r2SCAN+rVV10 gives a 6-atom Mn cluster on Ti(0001) (lowest form found, unreacted with the surface) (remark: this method missed its lab check; a larger cell may hold a lower, longer shape; the slab's magnetism may be an artefact; a cluster changed between flat and heaped in this method; its magnetic state differs between methods) a reaction energy for cluster(N) → cluster(N−1) + isolated adatom, all adsorbed of 0.61 eV.